DFT results

Calculations on the gas-phase reaction Mo(CO)5 + Si(NH2)(OSiH3)3 → MoH(NHSi(OSiH3)3)(CO)5 (second reactant: a molecular model of an amino group on oxide; surface modeled: silicon oxynitride) with ωB97X-D3(BJ) yield a S(TS) − S(separated reactants) at 298 K and 1 bar on the singlet spin surface of -192.7 J/(mol K) and a vibrational zero-point component of Δ‡H on the singlet PES referenced to the separated reactants of -10.0 kJ/mol.

With ωB97X-D3(BJ), we obtain for the exchange reaction SiBr4(g) + SiH2Cl2(g) → SiBr3Cl(g) + SiH2BrCl(g) a S(TS) − S(separated reactants) at 298 K and 1 bar on the singlet spin surface of -156.6 J/(mol K) and a vibrational zero-point component of Δ‡H on the singlet PES referenced to the separated reactants of 0.8 kJ/mol.